clean TiN(100) after replacing N with 2 O at 5.6 nm⁻², recoil ejection of TiO from the surface, kick along the outward normal to the group TiO as a whole with ligands that it shared with its neighbours, which has 1 Ti-N, 3 Ti-O and 1 O-Ti bonds to the surface and whose Ti is outermost, 0.71 nm² cell at 0 K by DFT-r2SCAN -> length of its Ti-N bond to the surface (before the kick) 1.98 Å, mean length of its Ti-O bonds to the surface (before the kick) 1.94 Å, length of its O-Ti bond to the surface (before the kick) 1.82 Å, Ti-O bond length within the group (before the kick) 1.88 Å, total Bader charge of the group (before the kick) 1.07 e, Bader charge of the kicked Ti (before the kick) 2.13 e